First-principles data

compound  symmetry  case  functional  remark  formation energy E<sub>f</sub> [eV]
CaPdNi2  R-3m  neutral Ni vacancy, 36-atom cell, from the pure elements  r2SCAN+rVV10  doubtful: it includes the strain energy of another functional's geometry  1.19
CrMoCN  P-3m1, no. 164  neutral nitrogen self-interstitial, 32 atoms per supercell, pure elements as reference  r2SCAN meta-GGA  -  3.59
In4NAs2Sb  R3m  neutral In vacancy (next to 3 As and 1 Sb), 32-atom cell, from the pure elements  GGA-PBEsol  -  1.87
Fe<sub>4</sub>Pt<sub>3</sub>Ni<sub>5</sub>  P4/mmm, no. 123  neutral platinum vacancy defect (next to 8 Fe and 4 Ni), 48 atoms per supercell, pure elements as reference  GGA-PBEsol  -  2.94